| formula | system | theory | remark | result |
|---|---|---|---|---|
| Co migration in bulk Ru | - | r²SCAN | this method missed its lab check | migration energy of the substitutional cobalt–ruthenium vacancy complex 2.04 eV |
| amorphous In$_{2}$O$_{3}$ (a-In$_{2}$O$_{3}$) | O atom (bonded to 3 In; 3.74 Å from the defect) at interstitial H (charge +1; as a hydroxyl; nearest metals In at 2.4 Å, In at 2.6 Å, In at 2.7 Å, In at 2.9 Å and In at 3.0 Å) | HSE06 on r²SCAN geometries | such values missed their lab check; a learned potential made the glass | oxygen-17 quadrupolar coupling C_Q 5.19 MHz |